First-principles data

HfZr3Nb (P-1), (010)-oriented surface, 21.0 Å film by optB88-vdW => electron work function 4.05 eV
NbPt3 (Pmmn), (100) surface, 6.8 Å film by DFT-PBEsol => electron work function 5.17 eV
Ca2Cu3Ga (P63/mmc), (10-10)-oriented surface, 4.6 Å film by DFT (r2SCAN) => electron work function 2.65 eV
Ir3Co2 (R-3m), (10-11) surface, 6.9 Å film by DFT (r2SCAN) => electron work function 4.97 eV
SrMg2Pt (R3m), (11-20)-oriented surface, 13.8 Å film by r2SCAN+SOC => electron work function 3.06 eV
Ta3Mo (Pmma), (100)-oriented surface, 9.2 Å film by DFT (LDA) => electron work function 4.92 eV
Hf2CuGe, (010) film, about 8 Å thick (on the ordered crystal's own axes), with Au for the outermost Cu by hybrid DFT (HSE06) => electron work function 4.10 eV
MgTaGe (P4/nmm), (100)-oriented surface, 11.9 Å film by HSE12s => electron work function 4.23 eV
YP5 (P21/m), (001)-oriented surface, 5.2 Å film by GAM => electron work function 4.62 eV
HfIn2, (010)-oriented film, about 14 Å thick, with Sn for the outermost In by hybrid DFT (HSE06) => electron work function 3.82 eV
HfTiSiGe (P21/m), (010)-oriented surface, 3.7 Å film by DFT-PBEsol => electron work function 4.19 eV
Cd4HgO5 (C2/m), (100)-oriented surface, 19.3 Å film by r2SCAN+D3(BJ) (remark: doubtful) => electron work function 4.79 eV
HfMoSb4 (Cm), (010)-oriented surface, 9.0 Å film by DFT (r2SCAN) => electron work function 4.46 eV
MgHf2Ir3 (P4/mmm), (101)-oriented surface, 6.0 Å film by HSEsol => electron work function 3.79 eV
MgZr2Au3, (101) film, about 12 Å thick ({301} on the underlying tetragonal axes), with Ag for the outermost Au by HISS => electron work function 3.73 eV
CaYRh4Sn2 (P-6m2), (11-20)-oriented surface, 4.4 Å film by HSE12 (remark: doubtful) => electron work function 3.62 eV
TaSn, (001) film, about 11 Å thick, with Ga for the outermost Sn by DFT (r2SCAN) => electron work function 4.11 eV
Sc5GeTe4 (I4/m), (110)-oriented surface, 12.9 Å film by DFT (r2SCAN) => electron work function 3.25 eV
MgAg2Cu (I4/mmm), (100) surface, 10.0 Å film by DFT (r2SCAN) => electron work function 4.01 eV
CaPb (P4/mmm), (101) surface, 11.2 Å film by r2SCAN+rVV10 => electron work function 3.49 eV
Ti6CO2 (Pnnm), (001)-oriented surface, 13.3 Å film by hybrid DFT (HSE06) => electron work function 3.05 eV
Sc5Co4Pd (P4/mmm), (110)-oriented surface, 8.7 Å film by r2SCAN+rVV10 => electron work function 3.98 eV
ZrBi (P4/nmm), (001)-oriented surface, 12.5 Å film by DFT (r2SCAN) => electron work function 4.42 eV
AuCu5, (10-10)-oriented film, about 12 Å thick ({11-20} on the underlying hexagonal axes), with Zn for the outermost Cu by DFT-PBEsol => electron work function 4.11 eV
ZrNi2Ga, (110)-oriented film, about 8 Å thick, with Ge for the outermost Ga by HSE03 => electron work function 3.68 eV
Ti2TaW2Mo4 (C2/m), (100)-oriented surface, 12.7 Å film by DFT-PBEsol => electron work function 4.29 eV
TaW2Mo4 (Cm), (010) surface, 6.3 Å film by hybrid DFT (HSE06) => electron work function 4.01 eV
BaCo2Ga5 (Immm), (100)-oriented surface, 6.1 Å film by hybrid DFT (HSE06) => electron work function 3.48 eV
Ti4InSnC2 (P-6m2), (11-20)-oriented surface, 6.2 Å film by DFT-PBEsol => electron work function 3.61 eV
WGe2 (I4/mmm), (101)-oriented surface, 9.2 Å film by DFT (r2SCAN) => electron work function 4.88 eV
Mn2CoO6, iron substitutional on manganese in a sheet, 1 in 8 by DFT-PBEsol => electron work function 7.36 eV
BaPdAg2 (R-3m), (11-20)-oriented surface, 6.9 Å film by DFT (r2SCAN) => electron work function 3.40 eV